Computed values

We ran PBEsol on HSE06 geometries on a Si dangling bond (backed by two N and one O) with As in place of the Si (charge -1; spin moment 1 μB; 0.1 Å into the amorphous Si3N4 from the interface; nearest its centre are As at 0.0 Å, N at 1.8 Å and O at 1.8 Å) in a stack of SiO2 on Si3N4 (remark: atoms' shifts narrowly missed their lab check; one small model of the interface) and found that its initial-state Si 2p BE shift due to the defect for the atom with the highest of 3 distinct values 3.4 Å from its center is -0.28 eV, its defect-induced N 1s core-level binding-energy shift without final-state effects, for an individual atom 3.4 Å from the defect centre is -2.18 eV, its defect-induced O 1s core-level binding-energy shift without final-state effects, for an individual atom 3.4 Å from the defect centre is -0.33 eV and its defect-induced O 1s core-level binding-energy shift without final-state effects, for an individual atom 3.5 Å from the defect centre is -0.25 eV.
We ran PBEsol on HSE06 geometries on an O vacancy with added H (charge 0; spin moment 1 μB; 0.3 Å into the amorphous Si4O5N2 from the interface; nearest its centre are H at 0.3 Å, Si at 1.5 Å and Si at 2.1 Å) in a stack of Si₄O₅N₂-on-silicon system with (001) substrate orientation (remark: atoms' shifts narrowly missed their lab check; one small model of the interface) and found that its defect-induced Si 2p core-level binding-energy shift without final-state effects, for an individual atom 1.5 Å from the defect centre is -0.33 eV, its defect-induced Si 2p core-level binding-energy shift without final-state effects, for an individual atom 2.1 Å from the defect centre is -0.59 eV, its defect-induced ΔE_B(O 1s) (initial state, averaged over 2 atoms 2.5 Å from the defect center) is 0.13 eV, its defect-induced N 1s core-level binding-energy shift without final-state effects, for an individual atom 2.8 Å from the defect centre is -0.10 eV, its defect-induced N 1s core-level binding-energy shift without final-state effects, for an individual atom 3.0 Å from the defect centre is 0.10 eV and its defect-induced Si 2p core-level binding-energy shift without final-state effects, for an individual atom 3.1 Å from the defect centre is 0.17 eV.